formula; case; method; remark; core-level Hf 4f7/2 binding energy (from the vacuum level of the adsorbate-free surface, calibrated to one measured line) [eV]
monoclinic HfO2(001) after amination, with bridge-bonded NH2 at 3.8 nm⁻² and bridge-bonded OH at 3.8 nm⁻²; "surface Hf atom (bonded to 5 O and N, and to Cl of the adsorbate; 1.2 Å below the adsorbate-free surface's top heavy atom) beside the adsorbed product of the step N-H* + HfCl4 → N-HfCl3* + HCl, θ = 0.95 nm⁻²"; PBEsol ΔSCF on r²SCAN+rVV10 geometries; "its lab check passed, but had no case like this; the surface is metastable, as it has a lower form; its calibration, in a metal, may not carry over; the product may have lower forms; less sure for a transition metal in a compound"; 20.20